Simulation summary

Ga2GeSe (P-4m2), (101) surface | r2SCAN+rVV10 (remark: may be polar) | specific surface energy: 0.92 J m⁻²
lithium hafnate(100) (C2/m) | r2SCAN+rVV10 | specific surface energy: 0.81 J m⁻²
Ru₂LaSi₂N(001) (I4/mmm) | r2SCAN meta-GGA | specific surface energy: 1.49 J m⁻²
chalcopyrite NaPN₂(001) (I4̄2d) | r2SCAN meta-GGA | specific surface energy: 1.87 J m⁻²
Ni3SiB (C2/m), (201) surface, no spin | r2SCAN meta-GGA | specific surface energy: 1.89 J m⁻²
Fe2Co4GaSi (R-3m), (01-18) surface | r2SCAN meta-GGA | specific surface energy: 2.38 J m⁻²
Hf2TlC (P63/mmc), (10-12) surface | r2SCAN meta-GGA | specific surface energy: 2.04 J m⁻²
Heusler AlZrCu₂(100) | r2SCAN meta-GGA | specific surface energy: 2.00 J m⁻²
hcp thulium(0001) | r2SCAN+D4 | specific surface energy: 1.28 J m⁻²
TaHfSi(111) (Fmmm) | r2SCAN meta-GGA | specific surface energy: 2.38 J m⁻²
ZnMgCaP₂(112̄0) (P3m1) | r2SCAN meta-GGA | specific surface energy: 0.85 J m⁻²
Ga₂Sr₃O₆(100) (P2₁) | r2SCAN meta-GGA | specific surface energy: 0.69 J m⁻²
CuAu-I-type IrMn(201) | r2SCAN meta-GGA | specific surface energy: 2.62 J m⁻²
W₂TmLiO₈(100) (P2/c) | r2SCAN meta-GGA | specific surface energy: 0.49 J m⁻²
Co₂MgGe₂(001) (I4/mmm), non-spin-polarized | r2SCAN meta-GGA | specific surface energy: 0.91 J m⁻²
Mo₂Ta₃(011̄8) (R3̄m) | r2SCAN meta-GGA | specific surface energy: 2.96 J m⁻²
CdCu₂SiSe₃S(001) (Cm) | r2SCAN+rVV10 | specific surface energy: 0.46 J m⁻²
K₃AsSe₃(110) (P2₁3) | r2SCAN meta-GGA | specific surface energy: 0.24 J m⁻²
W₃Bi₁₇O₃₄(001) (P1) | r2SCAN meta-GGA (remark: perhaps lowered by a distortion) | specific surface energy: 0.47 J m⁻²
Sb₂Si₃O₉(0001) (P6₃/m) | r2SCAN+rVV10 | specific surface energy: 0.38 J m⁻²
chalcopyrite cadmium tin phosphide(114) | r2SCAN meta-GGA | specific surface energy: 0.80 J m⁻²
OsEr₂(112) (Pnma) | r2SCAN meta-GGA | specific surface energy: 1.24 J m⁻²
SnCdCu₂Te₃S(001) (Cm) | r2SCAN meta-GGA | specific surface energy: 0.28 J m⁻²
BiSnLa(131) (Cmcm) | r2SCAN+rVV10 | specific surface energy: 0.90 J m⁻²